DFT results

At the r2SCAN level, PdGa2O3 (space group P3) shows a theoretical density of 7.57 g/cm^3, an energy relative to competing phases of 82 meV/atom, an energy of cohesion of 4.71 eV atom⁻¹ and an electronic DOS g(E_F) of 0.27 per eV per atom.
At the r2SCAN level, Ti6V6N11 (space group C2/m) shows a theoretical density of 5.71 g/cm^3, an energy relative to competing phases of 53 meV/atom, an energy of cohesion of 6.31 eV atom⁻¹ and an electronic DOS g(E_F) of 0.41 per eV per atom.
At the r2SCAN level, BaInAlSi (space group Cmcm) shows a theoretical density of 4.84 g/cm^3, an energy relative to competing phases of 117 meV/atom, an energy of cohesion of 3.53 eV atom⁻¹ and an electronic DOS g(E_F) of 0.27 per eV per atom.
According to r²SCAN+rVV10, CrVTe4 (space group P2/m) has a theoretical density of 6.65 g/cm^3, an energy relative to competing phases of 21 meV/atom, an energy of cohesion of 3.56 eV atom⁻¹ and an electronic DOS g(E_F) of 0.24 per eV per atom.
At the r2SCAN level, TiMnH (space group P4/mmm) (spin polarisation off) shows a theoretical density of 6.02 g/cm^3, an energy of cohesion of 3.57 eV atom⁻¹ and an electronic DOS g(E_F) of 0.187 per eV per atom.
According to r2SCAN, Ta6Co6Si (space group P63/mmc) has a theoretical density of 13.96 g/cm^3, an energy relative to competing phases of 43 meV/atom, an energy of cohesion of 6.49 eV atom⁻¹ and an electronic DOS g(E_F) of 0.76 per eV per atom.
At the r2SCAN level, ordered Ga0.5Al1.5O3 (space group Pna2_1) (spin polarisation off) shows a theoretical density of 4.41 g/cm^3 and an energy of cohesion of 6.04 eV atom⁻¹.
According to r²SCAN+U+rVV10, Ni(OH)F (space group R3m) has a theoretical density of 4.08 g/cm^3 and an energy relative to competing phases of 17 meV/atom.
At the r²SCAN+rVV10 level, CPN3 (space group P2_12_12_1) shows a theoretical density of 2.67 g/cm^3, an energy relative to competing phases of 87 meV/atom and an energy of cohesion of 5.30 eV atom⁻¹.
According to r2SCAN, Fe4Ir3Ga (space group R-3m) has a theoretical density of 13.58 g/cm^3, an energy of cohesion of 5.59 eV atom⁻¹ and an electronic DOS g(E_F) of 0.411 per eV per atom.
According to r2SCAN, Ca3RhBi3 (space group Cmce) has a theoretical density of 6.61 g/cm^3, an energy relative to competing phases of 90 meV/atom, an energy of cohesion of 3.39 eV atom⁻¹ and an electronic DOS g(E_F) of 0.20 per eV per atom.
According to r2SCAN, Ta3Mo3C (space group P4/mmm) has a theoretical density of 13.39 g/cm^3, an energy relative to competing phases of 47 meV/atom, an energy of cohesion of 7.24 eV atom⁻¹ and an electronic DOS g(E_F) of 0.45 per eV per atom.
At the r²SCAN+rVV10 level, Sc2Te2Se (space group Pbcn) shows a theoretical density of 5.13 g/cm^3, an energy relative to competing phases of 79 meV/atom and an energy of cohesion of 4.77 eV atom⁻¹.
At the r2SCAN level, Ru2O5 (space group Pbam) shows a theoretical density of 5.84 g/cm^3, an energy of cohesion of 4.78 eV atom⁻¹ and an electronic DOS g(E_F) of 0.142 per eV per atom.
At the r²SCAN+U+rVV10 level, Ge3MoO6 (space group P-1) shows a theoretical density of 4.59 g/cm^3 and an energy relative to competing phases of 111 meV/atom.
As measured, Cu3As (hexagonal) has a density of 8 g/cm³. At the r²SCAN+rVV10 level, Cu3As (space group C2/m) (no spin) shows a theoretical density of 7.89 g/cm^3, an energy of cohesion of 3.83 eV atom⁻¹ and an electronic DOS g(E_F) of 0.227 per eV per atom.
At the r²SCAN+rVV10 level, Zn2SnSbAsTe (space group P3m1) shows a theoretical density of 5.64 g/cm^3, an energy relative to competing phases of 66 meV/atom, an energy of cohesion of 2.75 eV atom⁻¹ and an electronic DOS g(E_F) of 0.13 per eV per atom.
At the r²SCAN+rVV10 level, Bi2SiSe5 (space group P2_1/c) shows a theoretical density of 6.01 g/cm^3, an energy relative to competing phases of 29 meV/atom and an energy of cohesion of 3.36 eV atom⁻¹.
At the r²SCAN+rVV10 level, CrHfO5 (space group Pnna) shows a theoretical density of 5.90 g/cm^3, an energy relative to competing phases of 27 meV/atom and an energy of cohesion of 6.13 eV atom⁻¹.
At the r²SCAN+rVV10 level, ScAg3GaBi3 (space group P4mm) shows a theoretical density of 9.53 g/cm^3, an energy relative to competing phases of 69 meV/atom, an energy of cohesion of 3.21 eV atom⁻¹ and an electronic DOS g(E_F) of 0.36 per eV per atom.
Experimentally, ZrTiO4 (orthorhombic, Pbcn) has a density of 5.15 g/cm³ (theoretical density from unit cell). At the r²SCAN+U level, ZrTiO4 (space group P-1) shows a theoretical density of 4.35 g/cm^3.
According to r²SCAN+rVV10, Y3S5 (space group P2_1/c) has a theoretical density of 4.15 g/cm^3, an energy relative to competing phases of 29 meV/atom, an energy of cohesion of 5.80 eV atom⁻¹ and an electronic DOS g(E_F) of 0.02 per eV per atom.
In experiments on In2Se3 (P63/mmc), the density is 5.67 g/cm³. In experiments on In2Se3 (phase not stated), the cohesive energy is 3.05 eV per atom (heats of formation). According to r²SCAN+rVV10, 2H alpha-indium(III) selenide has a theoretical density of 5.64 g/cm^3, an energy relative to competing phases of -26 meV/atom and an energy of cohesion of 3.36 eV atom⁻¹.
According to r2SCAN, Cu3AlO6 (space group Ia-3) has a theoretical density of 5.48 g/cm^3, an energy relative to competing phases of 107 meV/atom and an energy of cohesion of 4.42 eV atom⁻¹.
At the r²SCAN+rVV10 level, NiPtS2 (space group P4/mbm) shows a theoretical density of 8.20 g/cm^3, an energy relative to competing phases of 109 meV/atom and an energy of cohesion of 4.70 eV atom⁻¹.
According to r2SCAN, CaMnHf2Se6 (space group P312) has a theoretical density of 5.73 g/cm^3 and an energy of cohesion of 4.86 eV atom⁻¹.
According to r2SCAN, CuMn2AlTe4 (space group I-42m) has a theoretical density of 5.04 g/cm^3 and an energy of cohesion of 3.38 eV atom⁻¹.
At the r²SCAN+rVV10 level, AuInHfO5 (space group P2_1) shows a theoretical density of 9.52 g/cm^3, an energy relative to competing phases of 26 meV/atom and an energy of cohesion of 5.51 eV atom⁻¹.
At the r²SCAN+rVV10 level, K4HgP2 (space group R-3m) shows a theoretical density of 2.84 g/cm^3, an energy relative to competing phases of -51 meV/atom and an energy of cohesion of 2.13 eV atom⁻¹.
According to r²SCAN+rVV10, ordered BiTe0.5Se2.5 (space group P2_1/m) has a theoretical density of 6.67 g/cm^3, an energy relative to competing phases of 60 meV/atom and an energy of cohesion of 2.86 eV atom⁻¹.
At the r2SCAN level, Mg2Ni6Si5 (space group Pm-3) shows a theoretical density of 5.72 g/cm^3, an energy relative to competing phases of 11 meV/atom, an energy of cohesion of 4.67 eV atom⁻¹ and an electronic DOS g(E_F) of 0.36 per eV per atom.
According to PBEsol, MgCoN (space group P4_2/mmc) has a theoretical density of 4.69 g/cm^3, an energy relative to competing phases of 127 meV/atom and an electronic DOS g(E_F) of 0.58 per eV per atom.